Simulation summary

We ran PBE0-D3(BJ)/SMD//B3LYP-D4 on the reaction of H3PO4 with AlCl2(H2O)–AsH2 (model compound for AlAs) that cleaves the Al–As linkage in aqueous solution (1 M etchant, 3 more waters treated explicitly, bond from the metal to the incoming group forms first) (remark: this method missed its lab check; the change with temperature is unreliable; the metal has fewer neighbors than in many solids, so may react far more easily than its film; the metal may hold too few waters; ωB97M-V's barriers on metals are below measured ones) and found that its per-bond log10 TST rate (rate in s⁻¹) for 1 M etchant at T = 80 °C is 5.3 and its per-bond log10 TST rate (rate in s⁻¹) for 1 M etchant at T = 160 °C is 6.6. When a random O atom in amorphous oxide of In and Zn in the atomic ratio 5:1 (defect-free) is calculated with r²SCAN with a full core hole (remark: such values missed their lab check; a learned potential made the glass), the O K-edge onset (σ = 0.25 Mb, 1 eV broadening, calibrated to expt. ZnO peak, avg. of 56 sites) is 531.47 eV, the minimum O K-edge absorption onset over 56 sites (cross-section threshold 0.25 Mb, 1 eV broadening, calibrated to the measured ZnO peak) is 530.79 eV, the 56-site maximum of the O K-shell photoabsorption threshold Eth (0.25 Mb crossing, 1 eV smearing, calibrated to the experimental ZnO peak position) is 532.02 eV, the 1σ(E_onset) for O K-edge absorption over 56 sites is 0.28 eV, the O K-edge absorption onset averaged over the 3 sites bonded to 2 In and 2 Zn (0.25 Mb threshold, 1 eV broadening, calibrated to the measured ZnO peak) is 531.64 eV and the 17-site average of the K-shell photoabsorption threshold Eth of O in 3-fold In coordination (0.25 Mb crossing, 1 eV smearing, calibrated to the experimental ZnO peak position) is 531.23 eV. We ran optB88-vdW//rev-vdW-DF2 on SiH3Cl* → SiH3* + Cl* on Si-terminated HfSi(210) (b < c < a) (remark: the same calculation in rev-vdW-DF2 missed its lab check; it probably has a faster way to split) and found that its energy barrier for the surface reaction from the adsorbed initial state is 0.02 eV and its Ea,app (from the gas-phase reactant) is -1.47 eV. We ran PBE0-D3(BJ)//ωB97X-D3(BJ) on the gas-phase dissociative electron attachment e⁻ + Pd(NH2)(hfac) → Pd(hfac) + NH2⁻ (hfac: hexafluoroacetylacetonato) (remark: not checked against measurements) and found that its 0 K thermochemical threshold energy is 1.49 eV. When cleavage through a sheet of Hf on Mo sites in the (100) plane of Mo (Im-3m) (2.52 Hf per nm² or 1 per 4 primitive cells of the plane, neutral cell, cut between atomic planes 1.58 Å apart) is calculated with PBEsol on rescaled r²SCAN geometries (remark: not checked against measurements; may be of another magnetic state), the rigid ΔW_sep per Hf atom (doped minus pure crystal) is -0.85 eV, the σ_max of the rigid traction–separation curve (estimated at the r²SCAN peak position) is 40.2 GPa and the relative change in maximum cleavage stress with respect to the pristine crystal, estimated at the separation where the r²SCAN traction peaks is -4.7 %. We ran PBEsol on r²SCAN geometries on Mo interstitial in a-Al2SiO5 (charge state 0, averaged over cells) (remark: not checked against measurements; a learned potential made the glass; an electronic state is unsure; may be too low, as a lower state was found; a lower path may be missing) and found that its effective migration barrier over 10 Å, measured from the lowest site is 2.25 eV. When the reaction Ir(CH2CHCHCH2)(Cp)* → Ir(CH2CHCCH2)(Cp)* + H* on Ir(211) precovered with 7.7 O per nm² (slab cell with a surface area of 1.82 nm²) is calculated with rev-vdW-DF2 (remark: this method missed its lab check on clean surfaces' barriers; the barrier may be too high, as the path starts above the reactants' lowest state), the energy barrier for the surface reaction from the adsorbed initial state is 1.38 eV and the Ea,app (from the gas-phase reactant) is -0.95 eV. We ran HSE06 on r²SCAN+rVV10 geometries on Mg/W co-doped rocksalt AlN with 37.5% Mg and 12.5% W on the cation sites (zero pressure, one Al24Mg18W6N48 SQS) (remark: not checked against measurements) and found that its ΔE_VBM with respect to the wurtzite phase (aligned at anion sites) is -0.35 eV and its conduction band minimum relative to that of the wurtzite phase, anion-aligned is 0.55 eV.